Simulation summary

* La4PtGa3 [Pmm2]: r2SCAN average atomic basin volume of lanthanum from Bader analysis 25.8 Å^3, average atomic basin volume of platinum from Bader analysis 30.9 Å^3, average atomic basin volume of gallium from Bader analysis 27.8 Å^3
* rhombohedral NaN3: r2SCAN average atomic basin volume of sodium from Bader analysis 8.7 Å^3, average atomic basin volume of nitrogen from Bader analysis 16.2 Å^3
* Mg4Au5Sn [P4/mmm]: r2SCAN average atomic basin volume of magnesium from Bader analysis 5.7 Å^3, average atomic basin volume of gold from Bader analysis 28.0 Å^3, average atomic basin volume of tin from Bader analysis 20.6 Å^3
* Dy2ZrS5 [Pnma]: r2SCAN average atomic basin volume of dysprosium from Bader analysis 15.3 Å^3, average atomic basin volume of zirconium from Bader analysis 12.3 Å^3, average atomic basin volume of sulfur from Bader analysis 23.9 Å^3
* Hf11Ni4Zn9 [Cmmm]: r2SCAN average atomic basin volume of hafnium from Bader analysis 15.7 Å^3, average atomic basin volume of nickel from Bader analysis 17.1 Å^3, average atomic basin volume of zinc from Bader analysis 18.4 Å^3
* C2H2F5N3S [No. 14]: r2SCAN+rVV10 average atomic basin volume of carbon from Bader analysis 9.4 Å^3, average atomic basin volume of hydrogen from Bader analysis 4.0 Å^3, average atomic basin volume of nitrogen from Bader analysis 12.9 Å^3, average atomic basin volume of sulfur from Bader analysis 3.9 Å^3, average atomic basin volume of fluorine from Bader analysis 13.9 Å^3
* Sc3Au2In [P-3m1]: r2SCAN average atomic basin volume of scandium from Bader analysis 11.7 Å^3, average atomic basin volume of gold from Bader analysis 30.7 Å^3, average atomic basin volume of indium from Bader analysis 24.7 Å^3
* Ca2PtIn3 [No. 194]: r2SCAN average atomic basin volume of calcium from Bader analysis 15.1 Å^3, average atomic basin volume of platinum from Bader analysis 30.4 Å^3, average atomic basin volume of indium from Bader analysis 26.7 Å^3